With PBEsol+D3, we obtain for an atomically thin sheet of AsSeCl (space group C2/m, monoclinic) (3L) a m_h* (harmonic average over directions) of 0.573 m₀. Calculations on Pb3TiCa2O10 (space group P-1, triclinic) with DFT (PBEsol) yield a m_h* (harmonic average over directions) of 2.572 m₀ and a formation energy referenced to the P-1 phases of CaTi2O5 and CaPb2O5 of 34.13 meV per atom. With r2SCAN+D3(BJ), we obtain for SnGeS2Se2 (space group P1) (remark: doubtful) a m_h* (harmonic average over directions) of 0.581 m₀. With DFT (r2SCAN), we obtain for ordered Ga0.8Al0.2Sb (space group I-4, tetragonal) a m_h* (harmonic average over directions) of 0.098 m₀. Calculations on Cs3RbMg4P4 (space group I4mm) with hybrid DFT (HSE06) (remark: doubtful) yield a m_h* (harmonic average over directions) of 0.784 m₀. With SCAN, we obtain for copper iodide (space group P-3m1, trigonal) a m_h* (harmonic average over directions) of 0.746 m₀. Measurements on CuI (F-43m) find a hole mass of 1.4 m_e (from emission band temperature shift, exciton-electron collision emission). With DFT (r2SCAN), we obtain for CdGaSbTe (space group R3m) (remark: doubtful: the gap is so narrow that the bands may be inverted) a m_h* (harmonic average over directions) of 0.055 m₀. Calculations on Cd4SeSPo2 (space group I-4, tetragonal) with DFT (r2SCAN) yield a m_h* (harmonic average over directions) of 0.105 m₀, a G_Hill of 13.58 GPa, a Young's modulus (Voigt–Reuss–Hill average) of 36.96 GPa, a formation energy referenced to the I-42d phases of Cd2SPo and Cd2SePo of 0.591 meV per atom, a Poisson's ratio (Voigt–Reuss–Hill average) of 0.361 and a polycrystalline longitudinal elastic wave velocity v_l of 3.146 km s⁻¹.